Simulation summary

Compound; Symmetry; Case; Theory; Remark; Result
tetragonal rutile VO2; -; -; SCAN+rVV10; -; "density of states within about 0.2 eV of the Fermi level 0.442 states/eV per atom; spin polarisation near the Fermi level 100 %; largest spin moment on one atom 1.113 μB"
GaNbO4; No. 63; -; r²SCAN+D3(BJ); without LO-TO splitting; highest zone-center phonon frequency 918 cm-1
BiInO3; No. 33; +1.5% equibiaxial strain in (010); HSE06; -; calculated band gap 4.24 eV
Ga5P4Sb; No. 160; external pressure of 6 GPa; SCAN; doubtful: the gap is so narrow that the bands may be crossed or inverted; calculated smallest direct gap 0.126 eV